Compound; Space group; System; Functional; Remark; Result
homogeneous gas-phase protolytic reaction between MoO2Cl2 and PH3 producing MoO2(PH2)Cl and HCl; -; -; PBE0-D3(BJ)//ωB97X-D3(BJ); the same calculation in ωB97M-V missed its lab check on activation energies; activation enthalpy ΔH‡ at 298 K for the singlet pathway from isolated reactants 101.2 kJ/mol
hydroxylated m-HfO2(-111) with 2.3 terminal and 2.3 bridging OH groups per nm²; -; "band of the bend of OH bonded to two Hf (the 3rd highest in wavenumber of 3 such; one mode per cell) at the reacting site before the step O-H* + O-HfCl3* → (O)2HfCl2* + HCl (earlier: HfCl4 binds at O-H and loses Cl as HCl), A_cell = 1.3 nm²"; PBEsol; not checked against measurements; IR intensity per cell with the field normal to the surface 67 km/mol
hydroxylated α-cristobalite SiO2(101) (single silanols, 4.9 OH/nm²); -; "band of the O-H stretch of weakly hydrogen-bonded OH bonded to Si (the higher in wavenumber of 2 such; 2 modes per cell) at the reacting site before the step Mo(CO)6 → Mo(CO)5* + CO, A_cell = 1.6 nm²"; rev-vdW-DF2; such values missed their lab check in r2SCAN+rVV10; harmonic freq. (intensity-weighted avg.) 3621 cm⁻¹
amorphous phase of InGaZnO4 (3 K/ps quench); -; metal atom (of those within 4 Å) whose 1s level changes most at an O vacancy (charge +2); r2SCAN ΔSCF; "not checked against measurements; a learned potential made the glass; some sites aren't minima in HSE06; most sites include a lasting rearrangement of the glass"; dispersion (1 s.d.) of gallium 2p core-level shifts among the 11 such sites occupied by gallium 0.56 eV
homogeneous gas-phase protolytic reaction between MoI4 and H2O2 producing Mo(OOH)I3 and HI; -; -; r2SCAN-D4//ωB97X-D3(BJ); the same calculation in ωB97M-V missed its lab check on transition metals' reaction enthalpies; reaction enthalpy ΔHr (298 K) -0.3 kJ/mol
a 2-atom Pd cluster on monolayer 1T-PtSe2; -; lowest form found, unreacted with the surface; rev-vdW-DF2; "the same calculation in r2SCAN+rVV10 missed its lab check; rests on an intact structure that is metastable against reacting with the surface"; "energy gain per atom on clustering of isolated adatoms (positive if clustering is favourable) 0.09 eV; energy required to detach a single atom from the cluster onto the bare surface as an isolated adatom 0.18 eV; energy per atom relative to the bulk metal 1.48 eV; average binding energy per atom of the supported cluster, free-atom reference (positive = bound) 2.55 eV"
amorphous In-Zn-O with In:Zn = 1:5; -; "O atom (bonded to 1 In and 3 Zn; 3.26 Å from the defect) at an O vacancy holding two H (charge +2; as one H on metal and a hydroxyl; the missing O was bonded to 4 Zn; nearest metals Zn at 1.9 Å, Zn at 2.0 Å, Zn at 2.2 Å, Zn at 2.4 Å and Zn at 2.7 Å)"; r2SCAN; "such values missed their lab check; a learned potential made the glass"; "electric quadrupole coupling constant C_Q of the O-17 nucleus 2.23 MHz; asymmetry parameter η of the electric field gradient tensor 0.76"
gallium aluminum arsenide Ga7AlAs8; F-43m; Fe_Al, ordered compound, μi set to the pure elements; r2SCAN with HSE06 band edges; not checked against measurements; "formation energy with the Fermi level at midgap 1.93 eV; preferred defect charge q with the electron chemical potential at mid-gap -1 e"
solid Fe(C9H10BN6)2 (C9H10BN6 has SMILES c1cnn([BH-](n2cccn2)n2cccn2)c1); -; molecular crystal, SG P42/ncm, 4 f.u./primitive cell; r2SCAN+rVV10//rev-vdW-DF2; "the same calculation in rev-vdW-DF2 missed its lab check on differences between like compounds; melting and decomposition are ignored"; "log10 of the vapor pressure in Pa at 25 °C -9.5; log10 of the vapor pressure in Pa at 175 °C -0.9; log10 of the vapor pressure in Pa at 225 °C 0.8; log10 of the vapor pressure in Pa at 275 °C 2.2; temperature for a sublimation pressure of 1 Torr 546 K"
amorphous In-Zn-O with In:Zn = 1:2; -; "O atom (bonded to 2 In and 2 Zn; 2.94 Å from the defect) at an O vacancy (charge 0; the missing O was bonded to 2 In and 2 Zn; nearest metals Zn at 1.5 Å, Zn at 1.6 Å, In at 2.3 Å, In at 2.6 Å and Zn at 2.9 Å)"; HSE06 on r2SCAN geometries; "such values missed their lab check; a learned potential made the glass; the sign means little, as η is near 1"; electric quadrupole coupling constant C_Q of the O-17 nucleus -3.24 MHz
zinc telluride ZnTe; -; P_Zn, q = +1; HSE06 (partly with r2SCAN force constants) + T-matrix; "not checked against measurements; the defect's scattering is probably a little low; a charged defect's resonance can depend on the cell's size; from a small supercell, whose images affect the defect strongly"; lowest phonon scattering resonance frequency (sharp or broad) from phase-shift analysis 1.0 THz
amorphous Ta2O5 with 4.7 OH groups/nm²; -; "O atom (in C2H3O2; bonded to C; accepting an H bond from O) of reacted acetic acid (split into C2H3O2 (on Ta) and H (on O)), adsorption density 0.79 nm⁻²"; PBEsol ΔSCF on r2SCAN+rVV10 geometries; "not checked against measurements; one small patch, and a learned potential made the glass; the surface is metastable, as it has a lower form; other products may be lower"; O 1s XPS chemical shift referenced to the O atom bonded to C in the free AcOH molecule -1.94 eV
uncoated beta-Mo2N(001); -; ordered monolayer of the carboxylic acid C5H10O2 (R-COOH → RCOO* + ½ H2, R = butyl), coverage 5.54 molecules nm⁻², 1 per surface cell; optB88-vdW on rev-vdW-DF2 geometries; "this kind of calculation missed its lab check; r2SCAN+rVV10's magnetism here may be an artefact; such changes were mostly too negative; noisy by about 0.05 eV"; ΔWF upon coating -0.98 eV
amorphous Ga-Zn-O with Ga:Zn = 5:1; -; "O atom (neighbours Ga at 1.82 Å (which has 4 O), Ga at 1.83 Å (4 O), Zn at 2.11 Å (5 O); 2.65 Å from the defect) at an O vacancy (charge +2; the missing O was bonded to 3 Ga; nearest metals Ga at 2.3 Å, Ga at 2.3 Å, Ga at 2.6 Å, Ga at 2.8 Å and Ga at 3.5 Å)"; LAK with a full core hole on r2SCAN geometries; "such values missed their lab check; a learned potential made the glass"; "ΔE_onset (O K-edge XAS, relative to the same atom without the defect) -0.70 eV; O K-edge XAS centroid shift vs. the same atom in the defect-free structure 0.09 eV"
W(110), with half a layer of O in threefold hollows (2×1); -; "band of the Si-O stretch of O bonded to Si and three W (mixed with the symmetric W-O stretch of O bonded to Si and three W; one mode per cell) at the reacting site after the step SiMe3(NMe2) → SiMe3* + NMe2*, 1.1 nm² cell"; PBEsol; "such values missed their lab check in r2SCAN+rVV10; the product may have lower forms"; harmonic vibrational wavenumber ν̃ 707 cm⁻¹
4H-SiC; -; S_C-O_C pair, 4H polytype, charge +1, spin 1/2, on the hexagonal site of C and the hexagonal site of C, about C1 symmetry, nucleus: C with 4 Si at 1.88 to 1.89 Å, 4.73 Å from the atom with the most spin; DD-PBE0 on HSE06 geometries; "probably depends on the cell's size; sensitive to the k-mesh"; atomic spin population (Voronoi partitioning) 0.011 electrons
Cd-substituted GaP (F-43m, Ga-site dopant fraction 6.25%, dopant concentration 1.5×10²¹ cm⁻³); -; periodic dopants in charge state q = 0, undoped lattice parameters from r2SCAN, w/o SOC; LAK on r2SCAN geometries; not checked against measurements; "valence-band shift ΔEv relative to the undoped crystal, aligned at the host cores 0.208 eV; valence-band-edge spectral weight after doping 89 %; Cd character of the VBM 5.2 %; doping-induced conduction band edge shift (aligned at the host cores) 0.133 eV; spectral weight retained by the conduction band edge 96 %; Cd character at the bottom of the conduction band 2.4 %"
ZrCp(NMe2)3 adsorbed on fluorinated rutile SnO2(110), with 4.7 terminal F and 4.7 bridging F per nm²; -; coverage 0.78 per nm², reacted: its Zr on 2 F, rearranged, and in the adsorbate 5 Zr-C bonds opened and 1 C-N bond formed; rev-vdW-DF2//r2SCAN+rVV10; "not checked against measurements; electrons probably enter the slab's conduction band, so it's sensitive to the cell and method; depends on the slab's thickness; other products may be lower"; reactive adsorption energy from the gas (negative if exothermic) -3.72 eV
the product complex of the gas-phase ligand exchange NbH3F2 + SiH4 → NbH4F + SiH3F; -; singlet; ωB97X-D3(BJ); -; "entropy difference ΔS vs. free reactants (298 K, 1 bar) -144.3 J/(mol K); Nb–Si distance for the extra bond between the two reactants 2.55 Å; Nb-Si Mayer bond order (extra bond between the reactants) 0.63; niobium–hydrogen interatomic distance (shorter additional reactant–reactant bond) 1.94 Å; Mayer bond order of the shorter additional Nb-H bond between the two reactants 0.34; Nb–H bond length for the longer additional bond between the two reactants 2.13 Å"
anatase TiO2(001) surface hydroxylated with 4.7 singly coordinated (terminal) OH per nm²; -; "reaction (O)2Ti(NMe2)2* + H2O → (O)2Ti(NMe2)(OH)* + HNMe2 (co-reactant's ligand exchange; following O-H* + Ti(NMe2)4 → O-Ti(NMe2)3* + HNMe2 and then O-H* + O-Ti(NMe2)3* → (O)2Ti(NMe2)2* + HNMe2; the grafted Ti is bonded to two O of the surface), lateral cell area of 1.28 nm²"; ωB97M-V//r2SCAN+rVV10; "r2SCAN+rVV10 missed its lab check on barriers; the starting fragment isn't quite the equation's"; "TS energy vs. separated reactants -0.06 eV; barrier for the back reaction of the adsorbed products 1.19 eV; ΔE‡_overall, largest rise from any state to a subsequent one, desorption step included 0.99 eV"
a regular Al-O bond near the interface of Al2O3 on Si(001); -; 1.8 Å into the amorphous Al2O3 from interface 1, the upper (001) face of Si against Al2O3, total charge 0, reaction: Al-O + H2 → Al-H + H-O; HISS; "one path at one site in one model; not checked against measurements"; "energy change from the isolated neutral site and gaseous H2 to the initial state 0.16 eV; energy at the top of the minimum-energy path relative to the unreacted neutral site and isolated H2 1.53 eV; formation energy of the final state from the neutral site and gas-phase H2 0.97 eV"
Pca2₁ HfO2 with Si on 6.25% and Sn on 6.25% of the cation sites; -; zero pressure, one Hf28Si2Sn2O64 SQS; r2SCAN+rVV10; the polar phase is strongly distorted; "cell volume divided by the number of cation sites 33.35 Å³; ⟨δ_polar⟩ of the anions from fluorite sites 0.156 Å"
HfN; Fm-3m; free-standing 1.75 nm thick (110) film, 11 atomic layers; PBEsol on rescaled r2SCAN geometries; not checked against measurements; "per-atom excess energy E_exc vs. bulk (0 K) 0.247 eV per atom; effective surface energy γ_eff at 0 K (excess energy per nominal area) 3.05 J m-2"
the reaction PtCl2(CO)2* → PtCl2(CO)* + CO* on Si-terminated PtSi(011) (axes b < a < c) precovered with 5.7 I per nm²; -; 1.58 nm² cell; harmonic transition-state theory on r2SCAN+rVV10//rev-vdW-DF2; "the same calculation in rev-vdW-DF2 missed its lab check on clean surfaces' barriers; the surface itself rearranges; the layer rearranges into a higher form than its reference, and a lower one may exist; getting through the layer probably has a higher barrier; only an estimate, as no saddle converged; may be too fast, as any rise to the separated fragments isn't counted"; decadic logarithm of the reactive sticking coefficient at 300 °C in the absence of blocking by the layer -11.3
bare Al(111); -; "band of the C-O stretch of CO bonded to Mo (the higher in wavenumber of 2 such; one mode per cell) at the reacting site after the step Mo(CO)6 → Mo(CO)5* + CO*, 1.1 nm² cell"; PBEsol; "not checked against measurements; the product may have lower forms"; IR intensity per cell with the field normal to the surface 790 km/mol
InAlP2 (P-4m2) with Zn on 12.5% of the Al sites (1.4×10²¹ cm⁻³); -; ordered alloy, periodic array of neutral dopants, at the undoped r2SCAN lattice, no spin-orbit coupling; HSE06 on r2SCAN geometries; not checked against measurements; "free-hole count per dopant 1; computed forbidden energy gap of the dopant-free host 2.265 eV"
amorphous In-Ga oxide (In:Ga = 1:5); -; "O atom (bonded to 1 In and 2 Ga; 2.89 Å from the defect) at interstitial H (charge -1; as H on metal; nearest metals Ga at 1.5 Å, In at 2.2 Å, Ga at 2.7 Å, Ga at 3.1 Å and Ga at 3.2 Å)"; r2SCAN; "not checked against measurements; a learned potential made the glass; usually not the lowest form at this charge; without the cell's charged background, about 0.2 eV higher per unit of positive charge; with the core hole its sign may differ"; "initial-state ΔBE(O 1s) vs. the O mean in the defect-free film -0.31 eV; O 1s BE shift (initial state only, same atom, defective minus pristine) -0.23 eV"
amorphous In-Ga-O with In:Ga = 2:1; -; "O atom (bonded to 2 In and 2 Ga; 2.51 Å from the defect) at an O vacancy holding one H (charge +1; as H on metal; the missing O was bonded to 2 In and 2 Ga; nearest metals In at 1.9 Å, Ga at 2.0 Å, In at 2.1 Å, Ga at 2.9 Å and Ga at 3.6 Å)"; LAK on r2SCAN geometries; "such values missed their lab check; a learned potential made the glass; includes a lasting rearrangement of the glass"; electric quadrupole coupling constant C_Q of the O-17 nucleus 1.05 MHz
the reaction Ti(N(CH3)2)2Cl* → Ti(N(CH3)2)2* + Cl* on Si/Ti-terminated Ti5Si3(0001); -; -; rev-vdW-DF2; "this method puts whole depositions too far uphill; the program warned about an electronic state"; reaction energy relative to isolated adsorbed species, without coadsorbate interactions -0.44 eV
amorphous Ga2O3; -; "Ga atom (bonded to 4 O; 3.79 Å from the defect) at an O vacancy holding one H (charge -1; as H on metal; the missing O was bonded to 3 Ga; nearest metals Ga at 1.4 Å, Ga at 1.7 Å, Ga at 2.1 Å, Ga at 3.1 Å and Ga at 3.5 Å)"; r2SCAN; "such values missed their lab check; a learned potential made the glass; metals trap two of the electrons"; "C_Q(⁷¹Ga) 14.1 MHz; asymmetry parameter η of the electric field gradient tensor 0.80"
Zn adatom (single, isolated) on monolayer h-BN; -; -; transition-state theory on PBEsol; "the same calculation in r2SCAN+rVV10 missed its lab check on barriers; a barrier under about 0.01 eV isn't resolved; the prefactor is assumed, and may be tenfold off; only a scale, as the barrier is under 3 kT"; "site-to-site jump frequency per path along the easiest direction at 25 °C 4.9e+12 s⁻¹; site-to-site jump frequency per path along the easiest direction at 100 °C 6.5e+12 s⁻¹; site-to-site jump frequency per path along the easiest direction at 250 °C 9.5e+12 s⁻¹; site-to-site jump frequency per path along the easiest direction at 400 °C 1.3e+13 s⁻¹"
HfZrO4; Pc; La on Hf's site next to Ta on Hf's site, polar orthorhombic phase, Hf and Zr in alternate (001) planes, charge +1, spin 1/2, about C1 symmetry, nucleus: O with 2 Hf at 2.03 to 2.15 Å and 1 Zr at 2.16 Å, 4.55 Å from the atom with the most spin; r2SCAN on HSE06 geometries; "a lower, rearranged state exists; in a test radical the isotropic part was over 25% off the all-electron value"; "isotropic ¹⁷O hyperfine constant A_iso -5.45 MHz; uniaxial hyperfine constant b of the oxygen-17 nucleus (A∥ = a + 2b) -5.60 MHz"